compound & symmetry & system & theory & remark & surface energy [J/m2] & experiment \\
\hline
NaTi(CO3)(PO4) & P21 & (001) surface & r2SCAN+rVV10 & - & 0.29 & - \\
tetragonal Sn2Ni2Sm & P4/nmm & (103) surface plane, no spin & r²SCAN & - & 1.19 & - \\
Zr2VRe3 & P63/mmc & (10-11) surface & r²SCAN & - & 3.03 & - \\
tetragonal AlLiSe2 & I-42d, no. 122 & (211) facet & r2SCAN+rVV10 & - & 0.75 & - \\
orthorhombic ZrPdAl$_2$ (010) & Cmcm & - & r²SCAN & - & 1.61 & - \\
Tl2PbZrSe4 & C2/c & (20-1) surface & r²SCAN & - & 0.25 & - \\
orthorhombic Ba$_4$CaCu$_2$O$_6$(CO$_3$) & Amm2 & (001)-oriented surface & r2SCAN+U+rVV10 & may be polar & 0.98 & - \\
tetragonal Nb$_2$CuSi$_2$ (221) & P4/mbm & - & r²SCAN & - & 1.80 & - \\
orthorhombic Hf$_3$CuO (023) & Cmcm & - & r2SCAN+rVV10 & - & 2.18 & - \\
B2 CuBe (211) & - & - & r²SCAN & - & 2.18 & - \\
anatase (TiO$_2$) & - & (213)-oriented surface & r²SCAN & - & 0.89 & TiO2 (anatase, I41/amd): mean surface energy 0.74 J/m² (anhydrous surface) \\
Sc2WC2 & C2/c & (11-1) surface & r²SCAN & - & 2.16 & - \\
orthorhombic Ca$_3$Ag$_3$Zn$_8$ (001) & Immm & - & r2SCAN+rVV10 & - & 1.19 & - \\
hexagonal VSi$_2$ (11$\bar{2}$0) & - & - & r²SCAN & - & 2.22 & - \\
tetragonal ZnSO$_4$ (301) & I$\bar{4}$ & - & r²SCAN & - & 0.59 & - \\
CsCl-type LaTl (110) & Pm$\bar{3}$m & - & r²SCAN & - & 0.78 & - \\
monoclinic CdSbP (111) & C2 & - & r2SCAN+rVV10 & - & 0.61 & - \\
Na2MoO4 & Fddd & (111) surface & r²SCAN & - & 0.25 & - \\
monoclinic Hg$_2$Ge$_2$As$_3$P (111) & C2 & - & r2SCAN+rVV10 & - & 0.73 & - \\
tetragonal LiNiNbO$_4$ (110) & P4$_3$22 & - & r²SCAN & may be polar & 1.10 & - \\
monoclinic HfTe$_4$ (001) & P2$_1$/m & - & r²SCAN & - & 0.03 & - \\
Cs4CaI6 & R-3c & (01-12) surface & r2SCAN+rVV10 & - & 0.23 & - \\
rhombohedral Rb$_4$SrI$_6$ (12$\bar{3}$2) & R$\bar{3}$c & - & r2SCAN+rVV10 & - & 0.22 & - \\
monoclinic Ta$_{11}$NiSi$_{24}$ (21$\bar{1}$) & C2 & non-spin-polarized & r²SCAN & - & 1.93 & - \\